homogeneous gas-phase ligand metathesis MoI4 + SiH3N(CH3)2 → Mo(N(CH3)2)I3 + SiH3I / r2SCAN-D4//ωB97X-D3(BJ) (remark: not checked against measurements) / enthalpic barrier at 298 K from infinitely separated reactants along the triplet reaction path: 36.7 kJ mol⁻¹
the gas-phase protolysis SiH2Cl2 + PH3 → PH2SiHCl2 + H2 / ωB97M-V//ωB97X-D3(BJ) (remark: this method missed its lab check on activation energies) / singlet TS enthalpy relative to isolated reactants (T = 298 K): 233.0 kJ mol⁻¹
formation of Si(CH3)3 and CHF3 from SiH(CH3)3 and CF3 via gas-phase abstraction / CCSD(T)//ωB97X-D3(BJ) (remark: the same calculation in ωB97M-V missed its lab check on activation energies) / H(TS) − H(separated reactants) at 298 K on the doublet (S = 1/2) surface: 20.4 kJ mol⁻¹
the gas-phase abstraction CoCl2 + SiCl3 → CoCl + SiCl4 / ωB97M-V//ωB97X-D3(BJ) (remark: this method missed its lab check on activation energies; the saddle lies below the separated products) / enthalpic barrier at 298 K from infinitely separated reactants along the triplet reaction path: -111.0 kJ mol⁻¹
gas-phase reaction Rh(Me-amd)(CO)2 + Cl2 → Rh(Me-amd)Cl2(CO)2, Me-amd: N,N'-dimethylacetamidinate / PBE0-D3(BJ)//ωB97X-D3(BJ) (remark: the same calculation in ωB97M-V missed its lab check on activation energies; spin-contaminated) / singlet TS enthalpy relative to isolated reactants (T = 298 K): 23.6 kJ mol⁻¹
the gas-phase protolysis GeCl3OCH3 + CH3OH → GeCl2(OCH3)2 + HCl / PW6B95-D3(BJ)//ωB97X-D3(BJ) (remark: the same calculation in ωB97M-V missed its lab check on activation energies) / singlet TS enthalpy relative to isolated reactants (T = 298 K): 59.7 kJ mol⁻¹
the gas-phase silylation Ni(tmeda)Cl2 + SiH4 → Ni(tmeda)(SiH3)Cl + HCl, tmeda: tetramethylethylenediamine / PBE0-D3(BJ)//ωB97X-D3(BJ) (remark: not checked against measurements; the saddle lies below the separated products) / enthalpic barrier at 298 K from infinitely separated reactants along the triplet reaction path: 129.6 kJ mol⁻¹
gas-phase protolysis Cu(iPr-amd) + (CH3)2NNH2 → Cu(CH3N(CH3)NH) + HiPr-amd, HiPr-amd: N,N'-diisopropylacetamidine, iPr-amd: N,N'-diisopropylacetamidinate / ωB97M-V//ωB97X-D3(BJ) (remark: this method missed its lab check on activation energies; the saddle lies below the separated products) / singlet TS enthalpy relative to isolated reactants (T = 298 K): -81.4 kJ mol⁻¹